First-principles data

Compound & System & Theory & Remark & Result \\
\hline
amorphous Ta₂O₅ with 4.7 OH/nm² & tetrakis(dimethylamido)hafnium adsorbed on a full inhibitor layer of acetic acid (bound by AcOH + OH* → C2H3O2* + H2O; 3.9 per nm²), lateral cell area: 1.27 nm² & r2SCAN+rVV10 & one patch of a glass that a learned potential made; the slab has a lower form & minimum Hf(molecule)–O(inhibitor) distance 2.29 angstrom; vertical position of the precursor's Hf atom relative to the topmost non-hydrogen atom of the unperturbed layer, positive above -0.2 angstrom; adsorbate net charge from Bader analysis 0.04 e \\
amorphous-like RuO₂ layer on Ru(0001) with 3.8 surface OH per nm² (modelling Ru's native oxide) & tetrakis(dimethylamido)hafnium adsorbed on a full inhibitor layer of acetic acid (bound by AcOH + OH* → C2H3O2* + H2O; 3.8 per nm²), lateral cell area: 1.57 nm² & r2SCAN+rVV10 & one patch of a glass that a learned potential made & minimum Hf(molecule)–O(inhibitor) distance 2.13 angstrom; vertical position of the precursor's Hf atom relative to the topmost non-hydrogen atom of the unperturbed layer, positive above 0.1 angstrom; adsorbate net charge from Bader analysis 0.81 e \\
amorphous MoO₃ with an OH density of 4.1 nm⁻², as a model of native Mo oxide & tetrakis(dimethylamido)hafnium adsorbed on a full inhibitor layer of acetylacetone (enol) (bound by Hacac + OH* → C5H7O2* + H2O; 4.1 per nm²), less one molecule per cell,, lateral cell area: 1.46 nm² & r2SCAN+rVV10 & one patch of a glass that a learned potential made; the inhibitor has turned some surface atoms into loose molecules, and may etch & minimum Hf(molecule)–O(inhibitor) distance 2.23 angstrom; shortest distance from the molecule's N to the surface's Mo 2.17 angstrom; shortest distance from the molecule's Hf to the surface's O 2.20 angstrom; vertical position of the precursor's Hf atom relative to the topmost non-hydrogen atom of the unperturbed layer, positive above 0.4 angstrom; adsorbate net charge from Bader analysis 0.38 e \\
amorphous SiO₂ with 4.1 OH/nm² & tetrakis(dimethylamido)hafnium adsorbed on a full inhibitor layer of methanesulfonic acid (bound by MeSO3H + OH* → CH3SO3* + H2O; 3.4 per nm²), lateral cell area: 1.45 nm² & r2SCAN+rVV10 & one patch of a glass that a learned potential made; the adsorbed precursor has a lower state, perhaps behind a barrier; the slab has a lower form & minimum Hf(molecule)–O(inhibitor) distance 2.51 angstrom; vertical position of the precursor's Hf atom relative to the topmost non-hydrogen atom of the unperturbed layer, positive above 1.5 angstrom; adsorbate net charge from Bader analysis 0.05 e \\